When wurtzite-structure ZnO with 12.5% cation-site occupancy by yttrium and 6.25% charge-compensating metal-site vacancies (unstressed single-domain crystal, disorder represented by a single Zn39Y6O48 quasirandom cell) is calculated with DFT (r2SCAN) (remark: not checked against measurements), the second-order elastic constant C11 is 160 GPa, the second-order elastic constant C12 is 97 GPa, the second-order elastic constant C13 is 85 GPa, the second-order elastic constant C33 is 181 GPa and the second-order elastic constant C44 is 32 GPa.

We ran DFT (r2SCAN) on polar orthorhombic ZrO2 (space group 29) with cation-site Sc at 12.5% and compensating O vacancies on 3.12% of the O sublattice ((001) thin film under +2% epitaxial strain, equal biaxial, one Zr28Sc4O62 SQS supercell, single-domain, Cartesian 1 along the longest lattice vector of the polar cell, 3 along +P with fluorite as the zero of polarization) (remark: not checked against measurements; the polar phase is strongly distorted) and found that its second-order elastic constant C11 is 206 GPa, its second-order elastic constant C22 is 331 GPa, its second-order elastic constant C33 is 349 GPa, its second-order elastic constant C23 is 101 GPa, its second-order elastic constant C13 is 60 GPa and its second-order elastic constant C12 is 52 GPa.

When Hf0.5Zr0.5O2:(Ge,Ce) in the polar Pca2₁ phase, on 6.25% and 6.25% of cation sites respectively (0 GPa, Hf14Zr14Ge2Ce2O64 quasirandom supercell, single configuration, single domain, 1-axis on the long axis, 3-axis on the polarization vector as defined from cubic fluorite) is calculated with r2SCAN+rVV10 (remark: not checked against measurements), the second-order elastic constant C11 is 304 GPa, the second-order elastic constant C22 is 375 GPa, the second-order elastic constant C33 is 378 GPa, the second-order elastic constant C23 is 134 GPa, the second-order elastic constant C13 is 103 GPa and the second-order elastic constant C12 is 119 GPa.

We ran DFT (LDA) on ZrO2:(Mg,W) in the polar Pca2₁ phase, on 6.25% and 6.25% of cation sites respectively (0 GPa, Zr28Mg2W2O64 quasirandom supercell, single configuration, single domain, 1-axis on the long axis, 3-axis on the polarization vector as defined from cubic fluorite) (remark: not checked against measurements) and found that its second-order elastic constant C11 is 368 GPa, its second-order elastic constant C22 is 375 GPa, its second-order elastic constant C33 is 361 GPa, its second-order elastic constant C23 is 126 GPa, its second-order elastic constant C13 is 115 GPa and its second-order elastic constant C12 is 150 GPa.